When Hf2IrAl3 (space group P63/mmc) is calculated with GGA-PBEsol, the bulk elastic modulus is 161 GPa.

We ran r2SCAN+rVV10 on LiAlO2 (space group Pnma) and found that its bulk elastic modulus is 186 GPa.